SiC (space group F-43m), interstitial O at the C core of the 90° Shockley partial, Burgers vector 1/6⟨112⟩, line along ⟨110⟩, glide plane (111), core structure: glide set, with the double-period reconstruction, one defect per 12.3 Å of line; DFT (r2SCAN) (remark: this method missed its lab check in Si; the core shifts or is rebuilt, so it depends on the defects' spacing); defect–dislocation binding energy at E_F = E_V + 0.52 eV, positive for attraction: 5.16 eV; defect–dislocation binding energy at E_F = E_V + 1.72 eV, positive for attraction: 3.37 eV